DFT results

DFT-PBEsol gives Sr3Pd2As3 (Cmcm) (remark: without LO-TO splitting) a highest Γ-point phonon frequency of 239 cm-1. DFT-r2SCAN predicts that a strontium atom occupying a barium lattice site (SrBa) (next to 6 Ba, 3 Pt and 4 Si) in Ba₂PtSi (Amm2) (site fraction 1/16) has an electronic DOS in a window of about ±0.4 eV centered on the Fermi energy of 0.566 states/eV per atom. DFT-r2SCAN predicts that a neutral vacancy on the arsenic sublattice (VAs) (next to 4 Al) in InAl₅As₆ (C2) (cell size N_atoms = 48) has a total magnetization of the cell of 1 Bohr magnetons and a largest local magnetic moment (spin contribution) of 0.094 Bohr magnetons. DFT-r2SCAN gives a (112̄0)-oriented surface of BeHfSi (P6₃/mmc) (t_film = 3.7 Å) a surface energy σ of 2.34 J/m². DFT-r2SCAN predicts that BaLa₂Co (R3m) has a lowest zone-center optical phonon frequency (negative if imaginary) of 22.97 cm-1. rVV10 gives a neutral selenium antisite on the platinum site (SePt) in TiPtS₂Se₂ (Pm) (relative to the pure elements, supercell of 24 atoms) a ΔEf of 1.78 eV. vdW-DF-C09 gives a sheet of CdSnSeTe (R3m) (2 layers) an electronic DOS in a window of about ±0.2 eV centered on the Fermi energy of 0.136 states/eV per atom. r2SCAN+D3(BJ)-ATM predicts that an ultrathin sheet of W₂Mo₃S₄Se₆ (Cm) (layer number N = 1) has a calculated lowest direct bandgap of 1.655 eV.